intermetallic TiCoAl (Cmcm, No. 63), (001) slab, slab thickness = 10.0 Å by hybrid DFT (HSE06) → theoretical bandgap energy 0.00 eV